First-principles data

Calculations on Hf2Au(001) (I4/mmm, No. 139) (17.6 Å thick film) with DFT (PBE) yield an average DOS within approximately ±0.2 eV of the Fermi level of 1.122 states/eV per atom.
Calculations on HfZr2N3(001) (I4/mmm, No. 139) (20.6 Å thick film) with DFT-LDA yield an average DOS within approximately ±0.2 eV of the Fermi level of 0.346 states/eV per atom.
With DFT-LDA, we obtain for MnZnS2 (P4/mmm, No. 123) a longitudinal sound velocity v_l (polycrystalline) of 5.562 km s⁻¹, a polycrystalline transverse sound velocity of 3.189 km s⁻¹ and a Debye temperature derived from elastic moduli of 428.8 K.
With DFT (PBE), we obtain for O substituting for N (next to 3 Mg and 2 Sn) in MgSnN2 (P-6m2) (1 in 16) an average DOS within approximately ±0.4 eV of the Fermi level of 0.049 states/eV per atom.